Simulation summary

At the a learned potential, quasi-harmonic to first order, on a structure that the potential relaxed and DFT didn't level, orthorhombic CsLa$_2$CuSe$_4$ in Cmcm, #63 shows an α$_c$ (300 K, MLIP) of 17.3 ppm/°C.
At the DFT (r2SCAN) level, orthorhombic BeSiAsP in Pmm2, #25 (carriers: holes, per-atom: 0.1) shows a SC transition temperature (r2SCAN, hole-doped, 0.1 h⁺/atom) of 2.9 K, a superconducting critical temperature T$_c$ at a hole doping of 0.1 per atom (anisotropic theory, r2SCAN) of 3.1 K, an e-ph coupling parameter for 0.1 doped holes per atom using the r²SCAN functional of 0.51 and a r2SCAN ω$_{ln}$ for hole doping of 0.1 per atom of 23.1 meV.
At the DFT (r2SCAN) level, ternary skutterudite Rh2Ge3S3 in R-3 shows a calculated Kane energy at the minimum direct band gap of 1.14 eV.
At the hybrid DFT (HSE06) level, monoclinic KNbSeBr$_4$ in C2, #5 shows a calculated energy gap of 2.4 eV.
At the r2SCAN+rVV10 level, HfZrSe3S3 in Pm shows a magnetic moment of 0.0 μB/atom.
According to DFT (r2SCAN), cubic RhBe$_2$ in Fd$\bar{3}$m, #227 has a magnetic moment of 0.0 μB/atom.
At the DFT (r2SCAN) level, tetragonal PbBiO$_2$Br in P4mm, #99 shows an atomic volume of 25 A^3/atom.
At the DFT (r2SCAN) level, MgAl3Ge in P4/nmm shows a hyperbolic bandwidth of 0.66 eV, a chroma C* of 4, a color coordinate L* of 89, an a* of -2, a CIELAB b* of -3 and a minimum plasma energy over polarizations of 3.09 eV.